triclinic MoNdBa2O6 (P-1, no. 2) / r²SCAN+U (remark: 4f moments left out) / log moment slope with log volume: 0.38 / hydrostatic bulk modulus: 134 GPa
rhombohedral NbTe2 (R3m, no. 160) / r²SCAN+rVV10 / log moment slope with log volume: 1.85 / hydrostatic bulk modulus: 28.7 GPa